1. Mo in Im-3m, atomic sulfur adsorbed on the (110) surface, bulk-terminated stepped (5 4 -1) surface, step edge along [1-11], terrace width 11.5 Å, one S per 8.1 Å of step length, step site coordinated to 1 Mo on the terrace, 1 Mo at the step edge and 2 Mo at the foot of the step: DFT (PBEsol) height h above the ideal (unrelaxed) step edge -0.38 Å, signed horizontal distance from the ideal, unrelaxed step edge (downhill positive) 2.32 Å, d_min(S-Mo) 2.45 Å
2. Cu in Fm-3m, adsorbed atomic B on the (111) surface, unreconstructed, with the A step (close-packed, with a square microfacet), on the vicinal (557) surface with terraces 12.4 Å wide, one B per 7.6 Å of step, with B at the step, bonded to 2 Cu of the step's foot and 2 Cu of the step's edge: DFT (PBEsol) height h above the ideal (unrelaxed) step edge -0.72 Å, signed horizontal distance from the ideal, unrelaxed step edge (downhill positive) 1.31 Å, d_min(B-Cu) 1.95 Å
3. Ir in Fm-3m, solute Ru on the (111) surface, unreconstructed, with the B step (close-packed, with a triangular microfacet), on the vicinal (332) surface with terraces 12.5 Å wide, one Ru per 8.1 Å of step, with Ru in place of a step-edge Ir atom: DFT (PBEsol) height h above the ideal (unrelaxed) step edge -0.12 Å, signed horizontal distance from the ideal, unrelaxed step edge (downhill positive) -0.16 Å, d_min(Ru-Ir) 2.55 Å
4. Rh in Fm-3m, foreign Ag atom on the (111) crystal face, unreconstructed stepped (332) surface, 12.3 Å wide terraces, close-packed B steps with triangular microfacets, one first-layer Rh at the step bottom replaced by Ag every 8.0 Å along the step: DFT (PBEsol) height h above the ideal (unrelaxed) step edge -2.05 Å, signed horizontal distance from the ideal, unrelaxed step edge (downhill positive) 0.87 Å, d_min(Ag-Rh) 2.66 Å
5. Al in Fm-3m, foreign Si atom on the (111) crystal face, vicinal (332) face without reconstruction, 13.1 Å terraces separated by close-packed B ledges (triangular microfacets), one Si solute per 8.5 Å of ledge, incorporated in place of an edge Al atom: DFT (PBEsol) height h above the ideal (unrelaxed) step edge -0.19 Å, signed horizontal distance from the ideal, unrelaxed step edge (downhill positive) -0.28 Å, d_min(Si-Al) 2.60 Å